Computed values

Within DFT-PBEsol, the (110) surface of AgZnTe2 (space group I-42d) (4.4 Å film) is found to have a surface energy per unit area of 0.33 J/m2.

The V(O)^{0} defect (site 2 of 2) in Ca3TaO6 (space group R-3) (supercell size: 40 atoms) was studied in DFT (r2SCAN), where its max. displacement of host atoms equals 0.563 Å.

Within DFT (r2SCAN), the Ag(Mn) defect in MgMnHfSe4 (space group Imma) (sublattice concentration 1/4) is found to have a substitution energy E_sub of 2.04 eV.

A neutral Cu-on-Ga antisite in LaCu3Ga4 (space group P4/mmm) (32-atom cell, from the pure elements) was studied in DFT-PBEsol, where its defect formation enthalpy ΔHf equals 0.80 eV.

Within DFT (r2SCAN), the (1 0 0) Ti2Si surface (space group I4/mcm) (slab thickness = 6.1 Å) is found to have an average distance from each atom to its closest neighbor of 2.520 Å, a film thickness measured between the outermost atomic centers of 4.531 Å and a shortest interatomic contact of 2.459 Å.

Within BEEF-vdW, the (1 0 0) Y4ZnGa3 surface (space group Imm2) (slab thickness = 6.0 Å) (remark: doubtful: it includes the strain energy of another functional's geometry) is found to have a surface energy per unit area of 1.21 J/m2.

the (0 1 0) MnZnF4 surface (space group P2_1/c) (slab thickness = 4.8 Å) was studied in hybrid DFT (HSE06) (remark: not the ground state), where its CBM depth below vacuum equals 3.59 eV.

Within DFT (r2SCAN), the (1 0 0) Cd5Se3Te2 surface (space group I-4m2) (slab thickness = 6.6 Å) is found to have an ionization potential of 5.58 eV.